## LaBiAl2O6 (space group P42/mcm)
RPBE results
remark: doubtful: it includes the strain energy of another functional's geometry
energy relative to the I-42m ordering: 2.425 meV per atom

## Bi2 Ca1 Mg2 (space group #164), ε_biax = -0.5% in the (0001) plane
DFT-PBEsol results
electron effective mass m*: 0.04 m0